First-principles data

Q: What does r2SCAN+rVV10 give for β-Si₃N₄(0001) terminated with 6.0 OH and 6.0 NH per nm², at an adsorbed HF coverage of 0.7 per nm² (A = 1.50 nm² per surface cell) (remark: from a provisional projection; the starting surface has a lower form)?
A: The mean H-O ICOHP for added H bonded to 1 O is -9.26 eV and the ICOBI_avg (H–O) for added H with 1 H–O bonds is 0.74.

Q: What does TASK on r2SCAN geometries give for Sb_Ti-doped cubic SrTiO₃ (Pm-3m) at 6.25% Ti-site occupancy (1.0×10^21 cm^-3) (periodic charge-neutral doping, pristine r2SCAN lattice constants, SOC not included) (remark: not checked against measurements; forms that distort the whole host were lower)?
A: The number of conduction-band electrons per donor is 1.

Task: estimate the rev-vdW-DF2 result for Al(EtCp) adsorbed on Al-terminated Ni2Al3(10-11) (remark: this method missed its lab check).
Answer: Ead (negative = bound) -1.88 eV and E_f [reference phases: Al(s), CH₄(g), H₂(g)] 5.97 eV

Task: estimate the PBEsol on HSE06 geometries result for Ga on Zr's site next to Nb on Zr's site in monoclinic ZrO2 (P21/c) (charge -1, spin 1/2, about C1 symmetry, nucleus: Zr with 7 O at 2.06 to 2.27 Å, 3.43 Å from the atom with the most spin) (remark: hardly checked against measurements for such a metal; the isotropic part lacks core polarization).
Answer: ⁹¹Zr anisotropic hyperfine coupling constant b (A∥ = a + 2b) 0.81 MHz

Task: estimate the B3LYP-D4/C-PCM result for the aqueous cleavage of the Ga-P bond of Ga(OH)2(H2O)-PH2 (a cluster model of GaP) by H3PO4 (6 further explicit waters, etchant at 1 mol/L, a path on which the metal first binds the new group) (remark: this method missed its lab check; the metal has fewer neighbors than in many solids, so may react far more easily than its film; the metal may hold too few waters; ωB97M-V's barriers on metals are below measured ones).
Answer: G(top) − G(bottom) at 25 °C for the two points that set the ωB97M-V barrier 62.2 kJ/mol

Q: What does r2SCAN give for O on N's site next to interstitial F in wurtzite GaN (P63mc) (charge 0, Cs symmetry, local vibrational mode: the 2nd highest of 5, mostly of atoms other than the defect's O and F) (remark: may lie within the host's longitudinal optical band)?
A: The mode kinetic energy fraction on N at 2.35 Å from the defect F atom (higher value of 2 such neighbors) is 0.38, the kinetic energy distribution (KED) fraction for the more weakly contributing of 2 N atoms located 2.35 Å from the defect F is 0.34 and the KE(defect F)/KE(mode) is 0.05.

Task: estimate the PBEsol on r2SCAN+rVV10 geometries result for a metal-ferroelectric-metal stack of (111)-oriented Pca2_1 Hf₀.₅Zr₀.₅O₂ and Pt(111) electrodes at zero bias (6 cation planes thick, ordered alloy, fcc Pt strained to fit the film, abrupt single-domain model, polarization counted from cubic fluorite, with 1/2 O added for each outermost cation at its top interface, polarized toward the top interface) (remark: not checked against measurements; an electrode reconstructed; the film became distorted at an interface).
Answer: out-of-plane electric field E_film (negative if opposed to the polarization P) 5.8 MV/cm

Q: What does ωB97M-V/SMD//B3LYP-D4 give for the aqueous cleavage of the Si-N bond of Si(OPO(OH)2)(OH)2-NHSiH3 (a cluster model of nitride in phosphoric acid) by H3PO4 with H3O⁺ (3 further explicit waters, etchant at 1 mol/L, its parts already together, associative path) (remark: this method missed its lab check)?
A: The Gibbs free energy of association of the separated reactants into the reactant complex at 25 °C is -0.8 kJ/mol, the activation free energy ΔG‡ from the isolated reactants to TS1 at 25 °C (H transfer with formation of the Si-O bond) is 13.6 kJ/mol, the Gibbs energy of the addition intermediate at 25 °C measured from the isolated reactants is -17.6 kJ/mol, the free energy of the second transition state (Si–N bond breaking) relative to the isolated reactants at 25 °C is 11.0 kJ/mol and the ΔGPC relative to isolated reactants (T = 25 °C) is -69.8 kJ/mol.